formula; symmetry; theory; remark; static εr; experiment
strontium orthogermanate; I4/mmm; r²SCAN; -; 15.6; -
Hf₃SiO₈; P-43m; PBEsol; -; 19.2; -
PbNb2O6; C2/m; r²SCAN; -; 29.3; PbNb2O6 (phase not stated): static permittivity 225 (ceramic)
NaBiSeTe; R3m; PBEsol; -; 37.3; -
Mg₃ZnSe₂Te₂; Amm2; PBEsol; -; 8.7; -
KIF₂; P6₃/mmc; PBEsol; -; 5.8; -
LiTaRuPb; F-43m; PBEsol; -; 42.2; -
AsSCl; P6₃mc; LDA; -; 36.9; -
CdMg₂S₂Se; R3m; PBEsol; -; 7.9; -
Ag₂AlGaS₂Te₂; P1; PBEsol; doubtful; 11.4; -
ZnScGaSeS2Te; P1; PBEsol; -; 11.6; -
Rb₂NaRhI₂Br₄; C2/m; PBEsol; -; 7.9; -